Computed values

hybrid DFT (HSE06) predicts that Co substituting for C in 4H-SiC (No. 186) (lattice site of multiplicity 2 and Wyckoff letter a, bonded to 4 Si, bond lengths averaging 1.89 Å) has a minimum Co–C interatomic distance in charge state +2 of 2.08 Å, an off-centre displacement of the Co atom at charge +2 of 1.37 Å, a minimum Co–Si interatomic distance in charge state +1 of 2.07 Å, an off-centre displacement of the Co atom at charge +1 of 1.22 Å, a minimum Co–C interatomic distance in charge state 0 of 2.06 Å and an off-centre displacement of the Co atom at charge 0 of 1.60 Å.